First-principles data

[rev-vdW-DF2] elementary step *HCOOH → *HCOO + *H on Ir(211) in the presence of 1.6 adsorbed MeCp per nm², slab cell with a surface area of 1.82 nm²: O-H distance in the transition state (breaking bond) = 1.31 Å, magnitude of the transition state's imaginary frequency (rigid slab) = 726 cm-1, net Bader charge on the adsorbate in the transition state = -0.24 e, zero-point correction to the forward barrier = -0.17 eV